{"compound": "SnAg4Sr", "space_group": "No. 216", "method": "r2SCAN meta-GGA", "formation energy from the elements [eV/atom]": -0.2}
{"compound": "Pb5Sn2S7", "space_group": "Immm", "method": "DFT-LDA", "remark": "doubtful: it includes the strain energy of another functional's geometry", "formation energy from the elements [eV/atom]": -0.7}
{"compound": "Na2InBiBr6", "space_group": "R3", "method": "r2SCAN meta-GGA", "formation energy from the elements [eV/atom]": -1.3}
{"compound": "Bi2AgPSe2", "space_group": "No. 119", "method": "DFT (PBEsol)", "formation energy from the elements [eV/atom]": 0.1}
{"compound": "ψ-In2Au3", "method": "rSCAN", "remark": "doubtful: it includes the strain energy of another functional's geometry", "formation energy from the elements [eV/atom]": -0.2}
{"compound": "HfNi2Si", "space_group": "No. 51", "method": "r2SCAN meta-GGA", "formation energy from the elements [eV/atom]": -0.6}
{"compound": "ZnCuP2O7", "space_group": "No. 15", "method": "r2SCAN meta-GGA", "formation energy from the elements [eV/atom]": -2.0}
{"compound": "Ga4InP4Sb", "space_group": "No. 44", "method": "PBEsol+D3(BJ)", "remark": "doubtful: it includes the strain energy of another functional's geometry", "formation energy from the elements [eV/atom]": -0.2}
{"compound": "ZrHfC2", "space_group": "No. 187", "method": "SOGGA", "formation energy from the elements [eV/atom]": -0.9}
{"compound": "ZnMgO2", "space_group": "No. 6", "method": "r2SCAN meta-GGA", "formation energy from the elements [eV/atom]": -2.3}
{"compound": "TiW6Al", "space_group": "P4/mmm", "method": "HSE06 hybrid DFT", "remark": "doubtful: it includes the strain energy of another functional's geometry", "formation energy from the elements [eV/atom]": 0.1}
{"compound": "InAl3STe5", "space_group": "Cm", "method": "BEEF-vdW", "formation energy from the elements [eV/atom]": -0.5}
{"compound": "Nb4TiC5", "space_group": "R-3m", "method": "DFT (PBEsol)", "formation energy from the elements [eV/atom]": -0.7}
{"compound": "Mg2CaS3", "space_group": "No. 12", "method": "HSE06 hybrid DFT", "formation energy from the elements [eV/atom]": -1.8}
{"compound": "PdCu4Ga", "space_group": "F-43m", "method": "rMS-RPBEl", "remark": "doubtful: it includes the strain energy of another functional's geometry", "formation energy from the elements [eV/atom]": -0.1}
{"compound": "Zn4LaBa3", "space_group": "No. 123", "method": "HSE06 hybrid DFT", "remark": "doubtful: it includes the strain energy of another functional's geometry", "formation energy from the elements [eV/atom]": -0.2}
{"compound": "MgCaS2", "space_group": "No. 59", "method": "HSE06 hybrid DFT", "formation energy from the elements [eV/atom]": -1.8}
{"compound": "BiTiSc2O6", "space_group": "No. 146", "method": "r2SCAN meta-GGA", "formation energy from the elements [eV/atom]": -3.0}
{"compound": "Ni2RuTi2Si5", "space_group": "No. 123", "method": "r2SCAN meta-GGA", "formation energy from the elements [eV/atom]": -0.4}
{"compound": "Hg2Be3Se3Te2", "space_group": "Cm", "method": "HSE06 hybrid DFT", "formation energy from the elements [eV/atom]": -0.5}
{"compound": "TaBiBa2O6", "space_group": "No. 148", "method": "MACE-MPA-0 (machine-learned potential)", "formation energy from the elements [eV/atom]": -2.7}
{"compound": "ZnAu2Mg3", "space_group": "No. 65", "method": "WC", "remark": "doubtful: it includes the strain energy of another functional's geometry", "formation energy from the elements [eV/atom]": -0.4}
{"compound": "C6H6ClNO", "space_group": "No. 4", "method": "rVV10", "formation energy from the elements [eV/atom]": -0.2}
{"compound": "Fe3CrSe4", "space_group": "No. 215", "method": "r2SCAN meta-GGA", "remark": "doubtful", "formation energy from the elements [eV/atom]": -0.2}